| compound | space group | functional | computed band gap [eV] |
|---|---|---|---|
| ordered Sr0.2Ca0.8O | R-3m | HSE06 | 5.06 |